First-principles data

crystal	system	functional	remark	onset of the O K-edge absorption (where the cross-section reaches 0.25 Mb) [eV]	centroid of the O K-edge absorption (over 528 to 548 eV) [eV]	peak energy of the O K-edge absorption (1st of 3 peaks) [eV]	peak energy of the O K-edge absorption (2nd of 3 peaks) [eV]	peak energy of the O K-edge absorption (3rd of 3 peaks) [eV]
InGaZnO4 in a low-density amorphous state at 5.53 g/cm³	O atom (of a hydroxyl; neighbours Zn at 2.09 Å (which has 4 O), Ga at 2.11 Å (5 O), In at 2.15 Å (5 O); H at 0.993 Å; 0.99 Å from the defect) at interstitial H (charge +1; as a hydroxyl; nearest metals Zn at 2.5 Å, In at 2.6 Å, Zn at 2.6 Å, Ga at 2.7 Å and Zn at 2.9 Å), 1 eV broadening, energy scale calibrated to ZnO's measured peak	r²SCAN with half a core hole	such values missed their lab check; a learned potential made the glass; the structure isn't a minimum in HSE06; includes a lasting rearrangement of the glass	533.42	540.15	534.9	539.1	541.5